{"compound": "WSn2S3Te2Se", "space_group": "Cm", "method": "LDA", "density of states within about 0.2 eV of the Fermi level [states/eV per atom]": 0.528}
{"compound": "Sr2Ag2NiO2Se2", "space_group": "I4/mmm", "method": "r2SCAN", "density of states within about 0.2 eV of the Fermi level [states/eV per atom]": 0.183, "spin polarisation near the Fermi level [%]": -73.15, "largest spin moment on one atom [μB]": 1.488}
{"compound": "SrNbF6", "space_group": "Fm-3m, No. 225", "method": "MS1", "remark": "doubtful: the average over energy may be far from the value at the Fermi level itself, and can even change the other way", "density of states within about 0.2 eV of the Fermi level [states/eV per atom]": 1.839}
{"compound": "Cd2PbSiP4", "space_group": "I-42m, No. 121", "system": "on the lattice of Cd2PbSiAs4", "method": "LDA", "density of states within about 0.2 eV of the Fermi level [states/eV per atom]": 0.247}
{"compound": "Fe5Ni2", "space_group": "C2/m", "method": "LDA", "density of states within about 0.2 eV of the Fermi level [states/eV per atom]": 1.075, "spin polarisation near the Fermi level [%]": -30.05, "largest spin moment on one atom [μB]": 2.503}
{"compound": "S", "space_group": "I4/mmm, No. 139", "method": "vdW-DF3-opt2", "density of states within about 0.2 eV of the Fermi level [states/eV per atom]": 0.331, "mean Fermi velocity [10⁵ m/s]": 8.687, "shear modulus (Hill average) [GPa]": 13.04, "Young's modulus (Hill average) [GPa]": 33.97, "elastic constant C11 [GPa]": 104.6, "elastic constant C12 [GPa]": 1.99, "experimental value": "S (Fddd): Young's modulus 19.4 GPa; S (amorphous, glassy): shear modulus 2.1 GPa (273 K)"}
{"compound": "ZnBi2", "space_group": "P-3m1", "method": "optB88-vdW", "remark": "doubtful: the cells may differ in a second way, such as a distortion that only some of them made, so their differences needn't come from the stated change", "density of states within about 0.2 eV of the Fermi level [states/eV per atom]": 0.476}
{"compound": "ZrTa3CrN5", "space_group": "R3m", "method": "r2SCAN", "remark": "doubtful: two programs disagree under PBEsol", "density of states within about 0.2 eV of the Fermi level [states/eV per atom]": 0.394, "largest spin moment on one atom [μB]": 2.759}
{"compound": "CsMg2Cu2As3", "space_group": "Pmmm, No. 47", "system": "at 1 GPa", "method": "r2SCAN", "density of states within about 0.2 eV of the Fermi level [states/eV per atom]": 0.458}
{"compound": "Rh7Al", "space_group": "Fm-3m, No. 225", "system": "-0.75% biaxial strain in the (001) plane", "method": "r2SCAN", "density of states within about 0.2 eV of the Fermi level [states/eV per atom]": 0.935, "energy relative to the unstrained cell [meV/atom]": 2.131, "mean in-plane stress, positive in tension [GPa]": -3.154}
{"compound": "CuAg5Sn2", "space_group": "Pm, No. 6", "system": "-1.5% uniaxial strain along [001], other dimensions held", "method": "LDA", "density of states within about 0.2 eV of the Fermi level [states/eV per atom]": 0.267}
{"compound": "Pt2ZnIn2", "space_group": "P-3m1", "system": "at 8 GPa", "method": "HSEsol", "density of states within about 0.2 eV of the Fermi level [states/eV per atom]": 0.231, "shear modulus (Hill average) [GPa]": 62.98, "Young's modulus (Hill average) [GPa]": 169.6, "elastic constant C11 [GPa]": 243.9, "elastic constant C12 [GPa]": 150.5, "elastic constant C13 [GPa]": 135.7}